[r²SCAN+rVV10] Co2KSb2 (I4/mmm): shear modulus of elasticity = 18 GPa, Young's modulus (Y) = 45 GPa
[DFT-r2SCAN] Sc9Pb2N6S2 (P-3m1): bulk modulus B0 = 118 GPa
[DFT-r2SCAN] Pt5GeSb (P4/mmm): bulk modulus B0 = 204 GPa
[DFT-r2SCAN] AlFeCo2(110) surface (P4/mmm): work function φ = 4.8 eV
[DFT-r2SCAN] HfTiC2 (R-3m), neutral C vacancy: energy to create a vacancy of the most electronegative constituent = 0.84 eV, net magnetic moment of the vacancy supercell relative to the pristine supercell = 0.00 Bohr magnetons
[r²SCAN+rVV10] GaKTe2 (C2/c): mass per unit volume = 4.32 g/cm3, signed distance to the hull of all other phases (positive above) = 15 meV atom⁻¹, cohesive energy (E_coh) = 3.06 eV/atom
[DFT-r2SCAN] Ce4O5 (I4/m): magnetic moment per atom = 0.0 μB/atom
[RPBE] Ga2Fe3(110) surface (I4/mmm), slab: large: O adsorption energy (RPBE) = 0.14 eV